DFT results

crystal	symmetry	theory	remark	heat of formation [eV atom⁻¹]
NaSrBi	P-62m	DFT-PBEsol	-	-0.76
ordered Ta₁.₇₅Nb₀.₂₅C	P3m1	DFT-PBEsol	-	-0.65
Cs2CdGeS2O2	C2	rSCAN	doubtful: it includes the strain energy of another functional's geometry	-1.32
Ta-Co-Al compound TaCoAl₂	P4/mmm	DFT-PBEsol	-	-0.43
YSc₄In₂N₇ (yttrium scandium indium nitride)	C2/m	PET-OMat-S (machine-learned potential)	-	-1.28
Mg-In-Al compound MgInAl	P4/nmm	SevenNet-0 (machine-learned potential)	doubtful: it relaxed to a cell whose proportions differ from the given one's by over 8%	-0.01
Pd-Au-Zn compound PdAu₈Zn₆	R3̄	DFT (LDA)	doubtful: it includes the strain energy of another functional's geometry	-0.07
In3Ga2As4Sb	Cm	DFT (LDA)	doubtful: it includes the strain energy of another functional's geometry	-0.22
SrRuPF	P4/nmm	DFT-HSE06	doubtful: it includes the strain energy of another functional's geometry	-2.21
HfSe2I2	P-1	PET-OMat-S+D3(BJ) (machine-learned potential)	-	-1.03
Y₂Pt₆Si (yttrium platinum silicide)	R3̄m	SOGGA11	doubtful: it includes the strain energy of another functional's geometry	-1.11
ordered In₀.₅Ga₀.₅P₀.₂₅Sb₀.₇₅	R3̄m	DFT-HSE06	doubtful: it includes the strain energy of another functional's geometry	0.02
TaNb₂Ge₂ (tantalum niobium germanide)	P4/mbm	DFT-PBEsol	-	-0.47
Cs-Rb-Au-Bi compound Cs₃Rb₂AuBi₂	R3̄m	DFT-r2SCAN	-	-0.55
Zr2NbSnS6Te2	Cm	rev-vdW-DF2	-	-1.04
HfZr₂N (hafnium zirconium nitride)	Immm	DFT (LDA)	-	-1.23